DFT results

We ran DFT (PBEsol) on rhombohedral Pb3CdS4 (space group R-3m, No. 166) and found that its enthalpy of formation is -0.54 eV/atom. We ran HSE03 on ScYO3 (space group R3c) and found that its calculated minimum direct energy gap is 6.005 eV. When tetragonal NbWVSi6 (space group I4mm, No. 107) is calculated with DFT (PBE), the mean density of states in a window of roughly ±0.2 eV centred on EF is 0.289 states/eV per atom. We ran rev-vdW-DF2 on trigonal ScGe2SbSe5 (space group P3m1, No. 156) (+3% uniaxial strain along [1-100], other dimensions held) and found that its elastic strain energy is 4.509 meV atom⁻¹ and its uniaxial stress (tension positive) is 1.762 GPa. We ran DFT (LDA) on trigonal GeScSb3S7 (space group P3m1, No. 156) (-2% uniaxial strain along [0001]) and found that its V/N is 21.3 A^3/atom. When rock-salt ScBi is calculated with DFT (PBE), the enthalpy of formation is -0.68 eV/atom. When Ga5PAs4 (space group I-4) is calculated with GFN1-xTB (tight binding) (remark: without LO-TO splitting), the highest-frequency Γ mode without LO–TO splitting is 302 cm⁻¹. We ran PBEsol+D3 on monoclinic In4NPAs2 (space group Pm, No. 6) (+2.4% uniaxial strain along [010], other dimensions held) and found that its elastic strain energy is 4.650 meV atom⁻¹ and its uniaxial stress (tension positive) is 2.541 GPa. When orthorhombic In2GaSb3 (space group Imm2, No. 44) is calculated with PET-OMAD-S+D3(BJ) (machine-learned potential), the enthalpy of formation is -0.01 eV/atom. We ran DFT (PBEsol) on orthorhombic GeSi3O8 (space group Cmmm, No. 65) and found that its lowest optical-branch frequency at the BZ center (negative for an imaginary mode) is 200.4 cm⁻¹, its average high-frequency dielectric constant is 3.670 and its orientationally averaged refractive index in the long-wavelength limit is 1.916. When perovskite CsCdF3 is calculated with hybrid DFT (HSE06), the calculated bandgap energy is 5.45 eV. We ran DFT (LDA) on L12 Ni3Pt (space group Pm-3m) and found that its total magnetic moment per atom is 0.46 μB per atom. In experiments on Ni3Pt (Pm-3m), the saturation moment per atom is 0.415 μB (Cu3Au type, 0 K, ordered state). When orthorhombic TbFe6Sn6 (space group Cmcm, No. 63) is calculated with DFT (PBE), the enthalpy of formation is -0.11 eV/atom. When rhombohedral CSi7 (space group R3m, No. 160) is calculated with DFT (PBE), the mean density of states in a window of roughly ±0.2 eV centred on EF is 0.070 states/eV per atom. When hexagonal MoGeC2 (space group P63mc, No. 186) (at 6 GPa) is calculated with DFT (PBE), the V/N is 12.3 A^3/atom. We ran DFT (LDA) on a 2D slab of SnBi2Te4 (on the lattice of GeBi2Te4) and found that its electron affinity χ is 4.18 eV. When trigonal In4Se3S (space group P3m1, No. 156) is calculated with MACE-MPA-0+D3(BJ) (machine-learned potential) (remark: without LO-TO splitting), the highest-frequency Γ mode without LO–TO splitting is 265 cm⁻¹. When orthorhombic CdZnTe2 (space group Pmn21, No. 31) (+1% biaxial strain in the (001) plane) is calculated with DFT (PBE), the elastic strain energy is 1.367 meV atom⁻¹ and the average in-plane stress (σxx + σyy)/2 (tensile > 0) is 0.759 GPa. When orthorhombic BiSbO4 (space group Cmmm, No. 65) is calculated with DFT (r2SCAN), the calculated minimum direct energy gap is 2.396 eV. We ran DFT (PBE) on monoclinic Hf2Si2SO7 (space group Cm, No. 8) and found that its calculated bandgap energy is 3.45 eV. We ran DFT (LDA) on Ba2TiSnO6 (space group P4/mmm) (-3% biaxial strain in the (110) plane) and found that its V/N is 12.5 A^3/atom. When AlN (space group P-6m2) (at 3 GPa) is calculated with DFT (PBE), the ρ is 3.828 g/cm³, the average nearest-neighbor distance is 2.077 Å and the shortest Al–X distance (X any atom) is 2.077 Å. Experiment gives AlN (point group 6mm, P63mc) at ambient pressure a density of 3.26 g/cm³. We ran DFT (r2SCAN) on rhombohedral Ga3ScO6 (space group R3, No. 146) and found that its V/N is 10.1 A^3/atom. We ran hybrid DFT (HSE06) on a sheet of HfVS2Se2 (remark: doubtful: this k-mesh is coarse for a metal) and found that its workfunction is 5.95 eV.